ordered Hf0.5Zr0.5O2 (P-1), Ti_i defect, an ordered alloy by DD-RSH-CAM (remark: a lower state may be missing; the carriers may be the host's own; a charge may not be stable; this method missed its lab check) -> lowest stable charge -2 e